Calculations on the (110) surface of YZr4Ru5 (P4/mmm) (9.2 Å thick layer) with vdW-DF2 yield a vacuum work function of 3.73 eV.

With HSE06 hybrid DFT, we obtain for the (100) surface of CuClI (P-1) (16.2 Å thick layer) a vacuum work function of 6.52 eV.

With HSE06 hybrid DFT, we obtain for the (11-20) surface of Sc2SiS (R-3m) (9.2 Å thick layer) (remark: doubtful: this k-mesh is coarse for a metal) a vacuum work function of 4.12 eV.

With vdW-DF2, we obtain for the (001) surface of Pt3AgCu8 (C2/m) (6.4 Å thick layer) (remark: doubtful: the cells may differ in a second way, such as a distortion that only some of them made, so their differences needn't come from the stated change) a vacuum work function of 5.38 eV.

With HISS+SOC, we obtain for the (100) surface of Y2Pt2In3 (C2/m) (9.5 Å thick layer) a vacuum work function of 3.82 eV.

With r2SCAN meta-GGA, we obtain for a slab cut parallel to the (001) plane of CaRhSn2 (thickness of about 15 Å, with substitution of the outermost Sn by Pb) a vacuum work function of 3.83 eV.

Calculations on a slab cut parallel to the (110) plane of LaYInGa (thickness of about 8 Å, with substitution of the outermost In by Tl) with DFT (PBEsol) yield a vacuum work function of 3.48 eV.

Calculations on the (11-20) surface of TiTaZnC (R3m) (9.2 Å thick layer) with GAM yield a vacuum work function of 3.24 eV.

Calculations on a slab cut parallel to the (110) plane of ThIrBi (thickness of about 7 Å, with substitution of the outermost Th by Y) with mBEEF yield a vacuum work function of 3.81 eV.

With HSE06 hybrid DFT, we obtain for the (101) surface of YNi2Cu4 (I4/mmm) (3.8 Å thick layer) a vacuum work function of 4.57 eV.

With HSE06 hybrid DFT, we obtain for the (110) surface of Pt4NiAg (P4/mmm) (5.8 Å thick layer) (remark: doubtful) a vacuum work function of 5.05 eV.

Calculations on the (100) surface of YCu2Ga2 (P4/nmm) (4.0 Å thick layer) with HSE06 hybrid DFT yield a vacuum work function of 4.09 eV.

Calculations on the (100) surface of CaMg2Cu4 (I4/mcm) (7.7 Å thick layer) with r2SCAN meta-GGA yield a vacuum work function of 3.91 eV.

Calculations on the (11-20) surface of RhPt3 (R-3m) (6.9 Å thick layer) with vdW-DF-cx yield a vacuum work function of 4.87 eV.

Calculations on the (001) surface of Zr2Si (I4/mmm) (7.6 Å thick layer) with rVV10 yield a vacuum work function of 3.55 eV.

Calculations on the (110) surface of HfTa4Nb5 (P4/mmm) (9.3 Å film) with r2SCAN meta-GGA yield a vacuum work function of 4.68 eV.